1. ferroelectric orthorhombic HfO₂, K interstitial migration, path: the lowest for long-range travel along one line, charge +1: DFT (PBEsol) (remark: a rival form or path lies close; not checked against measurements) migration volume (positive if pressure raises the barrier) 2.5 Å³, slope of the migration barrier with tensile biaxial strain in the (001) plane 61 meV/%, slope of the migration barrier with tensile strain under uniaxial stress along [100] 45 meV/%
2. C54 TiSi₂ (Fddd), diffusion of the Sn_Ti-V_Ti complex, path: the lowest for long-range travel along one line: r2SCAN meta-GGA (remark: a rival form or path lies close; not checked against measurements) migration volume (positive if pressure raises the barrier) 9.5 Å³, slope of the migration barrier with tensile biaxial strain in the (001) plane -162 meV/%, slope of the migration barrier with tensile strain under uniaxial stress along [100] -77 meV/%
3. bixbyite Y₂O₃, diffusion of the N_O-V_O complex, path: the lowest for long-range travel, charge +1: DFT (PBEsol) (remark: a rival form or path lies close; not checked against measurements) migration volume (positive if pressure raises the barrier) 4.5 Å³, slope of the migration barrier with tensile biaxial strain in the (001) plane (minimum over orientations) -135 meV/%, slope of the migration barrier with tensile biaxial strain in the (001) plane (maximum over orientations) 9 meV/%, slope of the migration barrier with tensile strain under uniaxial stress along [110] (minimum over orientations) -81 meV/%, slope of the migration barrier with tensile strain under uniaxial stress along [110] (maximum over orientations) 11 meV/%
4. Mo (Im-3m), Zr migration by the vacancy mechanism, path: the lowest for long-range travel, on Mo's site, paired with a vacancy of Mo: RPBE (remark: the same calculation in PBEsol missed its lab check) migration volume (positive if pressure raises the barrier) 0.2 Å³, slope of the migration barrier with tensile biaxial strain in the (110) plane (minimum over orientations) -43 meV/%, slope of the migration barrier with tensile biaxial strain in the (110) plane (maximum over orientations) 49 meV/%, slope of the migration barrier with tensile strain under uniaxial stress along [100] (minimum over orientations) -6 meV/%, slope of the migration barrier with tensile strain under uniaxial stress along [100] (maximum over orientations) 7 meV/%
5. wurtzite AlN (P6₃mc), Zn interstitial migration, path: the lowest for long-range travel within one plane, charge +2: DFT (PBEsol) (remark: a rival form or path lies close; not checked against measurements) migration volume (positive if pressure raises the barrier) 3.0 Å³, slope of the migration barrier with tensile biaxial strain in the (001) plane 53 meV/%, slope of the migration barrier with tensile strain under uniaxial stress along [100] (minimum over orientations) 16 meV/%, slope of the migration barrier with tensile strain under uniaxial stress along [100] (maximum over orientations) 23 meV/%
6. bixbyite In2O3 (Ia-3), Cu migration by the interstitial mechanism, path: the lowest for long-range travel, charge +2: HSE06 hybrid DFT (remark: a rival form or path lies close; not checked against measurements) migration volume (positive if pressure raises the barrier) 5.2 Å³
7. fcc Cu, diffusion of the Ga_Cu-V_Cu complex, path: the lowest for long-range travel: RPBE (remark: a rival form or path lies close; the same calculation in PBEsol missed its lab check) migration volume (positive if pressure raises the barrier) 1.9 Å³, slope of the migration barrier with tensile biaxial strain in the (111) plane (minimum over orientations) -23 meV/%, slope of the migration barrier with tensile biaxial strain in the (111) plane (maximum over orientations) -15 meV/%, slope of the migration barrier with tensile strain under uniaxial stress along [100] (minimum over orientations) -53 meV/%, slope of the migration barrier with tensile strain under uniaxial stress along [100] (maximum over orientations) 23 meV/%
8. α-Ti (P63/mmc), Zn migration by the vacancy mechanism, path: the lowest for long-range travel within one plane, on Ti's site, paired with a vacancy of Ti: DFT (PBEsol) (remark: a rival form or path lies close; this method missed its lab check) migration volume (positive if pressure raises the barrier) 1.9 Å³, slope of the migration barrier with tensile biaxial strain in the (001) plane -65 meV/%, slope of the migration barrier with tensile strain under uniaxial stress along [100] (minimum over orientations) -58 meV/%, slope of the migration barrier with tensile strain under uniaxial stress along [100] (maximum over orientations) 60 meV/%
9. C (Fd3̄m), diffusion of the As_C-V_C complex, path: the lowest for long-range travel, charge -1: HSE06 hybrid DFT (remark: depends on the cell's size; a rival form or path lies close; the same calculation in r2SCAN missed its lab check) migration volume (positive if pressure raises the barrier) 5.4 Å³, slope of the migration barrier with tensile biaxial strain in the (001) plane (minimum over orientations) -470 meV/%, slope of the migration barrier with tensile biaxial strain in the (001) plane (maximum over orientations) 111 meV/%, slope of the migration barrier with tensile strain under uniaxial stress along [110] (minimum over orientations) -233 meV/%, slope of the migration barrier with tensile strain under uniaxial stress along [110] (maximum over orientations) 301 meV/%
10. cubic InP (F4̄3m), diffusion of the Ti_In-V_In complex, path: the lowest for long-range travel, charge -2: DFT (PBEsol) (remark: the same calculation in r2SCAN missed its lab check) migration volume (positive if pressure raises the barrier) 3.0 Å³, slope of the migration barrier with tensile biaxial strain in the (001) plane (minimum over orientations) -38 meV/%, slope of the migration barrier with tensile biaxial strain in the (001) plane (maximum over orientations) 43 meV/%, slope of the migration barrier with tensile strain under uniaxial stress along [110] (minimum over orientations) -27 meV/%, slope of the migration barrier with tensile strain under uniaxial stress along [110] (maximum over orientations) 32 meV/%
11. zircon-type ZrSiO₄, C interstitial migration, path: the lowest for long-range travel along one line, charge +4: HSE06 hybrid DFT (remark: a rival form or path lies close; not checked against measurements) migration volume (positive if pressure raises the barrier) 1.0 Å³, slope of the migration barrier with tensile biaxial strain in the (001) plane -9 meV/%, slope of the migration barrier with tensile strain under uniaxial stress along [100] (minimum over orientations) -102 meV/%, slope of the migration barrier with tensile strain under uniaxial stress along [100] (maximum over orientations) 94 meV/%
12. zinc-blende SiGe (F-43m), Li migration by the interstitial mechanism, an ordered alloy, path: the lowest for long-range travel, charge +1: HSE06 hybrid DFT (remark: a rival form or path lies close; not checked against measurements) migration volume (positive if pressure raises the barrier) 2.9 Å³, slope of the migration barrier with tensile biaxial strain in the (001) plane -20 meV/%, slope of the migration barrier with tensile strain under uniaxial stress along [110] (minimum over orientations) -20 meV/%, slope of the migration barrier with tensile strain under uniaxial stress along [110] (maximum over orientations) 1 meV/%